Computed values

With PBE+D3(BJ), we obtain for stannite copper cadmium tin selenide [I-42m] a lowest optical-branch frequency at the BZ center (negative for an imaginary mode) of 55.29 cm^-1. Calculations on cubic NaKO [F-43m] with SevenNet-0 (machine-learned potential) yield a lowest optical-branch frequency at the BZ center (negative for an imaginary mode) of 143.0 cm^-1. With PET-MAD-S 1.6 (machine-learned potential), we obtain for tetragonal ordered Sc0.6In0.4N [I4/mmm] (+0.5% biaxial strain in the (001) plane) a lowest optical-branch frequency at the BZ center (negative for an imaginary mode) of 113.7 cm^-1. Calculations on rhombohedral Ga3V2As3 [R32] with PET-OMat-S (machine-learned potential) yield a lowest optical-branch frequency at the BZ center (negative for an imaginary mode) of 53.80 cm^-1.